Simulation summary

1. hydroxylated α-Al₂O₃(0001), with 15.3 bridging OH per nm², reaction O-H* + Ge(OEt)4 → O-Ge(OEt)3* + EtOH (first ligand exchange), 1.37 nm² surface cell: r2SCAN+rVV10 length of the newly formed Ge–O bond in the product 1.73 Å